Computed values

| Formula | System | Functional | Remark | Interatomic distance between bonded O and Si atoms [Å] | Interatomic distance of the O-Hf bond (substrate to adsorbate) [Å] | H-to-acceptor distance in the hydrogen bond received from oxygen [Å] |
|---|---|---|---|---|---|---|
| a-SiO2 (4.1 OH/nm²) | surface O atom (bonded to Si, and to Hf of the adsorbate; accepting an H bond from O; 0.6 Å below the adsorbate-free surface's top heavy atom; one of 2 alike) beside the adsorbed product of the step O-H* + O-Hf(C5H5)(NMe2)2* → (O)2Hf(C5H5)(NMe2)* + HNMe2 (earlier: HfCp(NMe2)3 binds at O-H and loses NMe2 as HNMe2), surface concentration Γ = 0.69 nm⁻² | r2SCAN+rVV10 | one small patch, and a learned potential made the glass; the surface is metastable, as it has a lower form; the product may have lower forms | 1.62 | 2.02 | 1.66 |